{"compound": "Ti9N7", "space_group": "C2/m", "system": "(010) surface", "method": "r²SCAN", "work function Φ [eV]": 2.9}